Computed values

Crystal	Method	Remark	Result
Zr3Si2/silicon(001) interface, with S segregation	r2SCAN	-	energy per unit interface area 0.47 J/m²
strontium hafnate/Y0.5Bi0.5Sc0.25In0.75O3, pseudomorphic on PbHf0.75Ti0.25O3(001)	a dielectric-dependent hybrid + spin-orbit coupling	this method failed a lab check: barrier for electrons	electron barrier from SrHfO3 into Y0.5Bi0.5Sc0.25In0.75O3 -0.975 eV